First-principles data

According to r2SCANh, SnGe₉Si₂ in P4̄m2 has a calculated widest gap near the Fermi level of 0.746 eV and a calculated gap between filled and empty levels of 0.746 eV.
At the DFT-HSE06 level, ordered W₀.₇₅Mo₀.₂₅Se₀.₇₅Te₁.₂₅ in P3m1 shows a calculated widest gap near the Fermi level of 0.931 eV and a calculated gap between filled and empty levels of 0.931 eV.
Experimentally, V2O5 (Pmmn) has a band gap of 2.17 eV (n-type, bulk oxide). At the DD-r2SCANH level, high-pressure delta-V₂O₅ shows a calculated widest gap near the Fermi level of 2.801 eV and a calculated gap between filled and empty levels of 2.801 eV.
According to DFT-HSE06, a neutral vacant arsenic site (Va_{As}) (6-fold site) in ZnSrBaAs₂ in Cmc2₁ (30-atom cell) has a calculated widest gap near the Fermi level of 0.591 eV and a calculated gap between filled and empty levels of 0.000 eV.